r²SCAN run on beta-MoGe2, ε_biax = -0.5% in the (001) plane finished: average DOS within approximately ±0.2 eV of the Fermi level = 0.162 states/eV per atom, Fermi-surface average of v_F = 4.183 10⁵ m/s, strain energy E_s = 1.059 meV atom⁻¹, average in-plane normal stress (+ tensile, − compressive) = -2.056 GPa
optB88-vdW run on B2 ScAg (Pm-3m, #221) finished: average DOS within approximately ±0.2 eV of the Fermi level = 0.853 states/eV per atom, Fermi-surface average of v_F = 4.283 10⁵ m/s